Simulation summary

compound & system & method & remark & ΔE$_{site}$ relative to the average oxygen site (charge +2) [eV] \\
\hline
vacant O site in low-density amorphous InGaZnO$_4$ (mass density 5.53 g/cm³) & mean over O sites coordinated by 1 Ga and 3 Zn & DFT-r2SCAN & a learned potential made the glass; not checked against measurements & -0.16 \\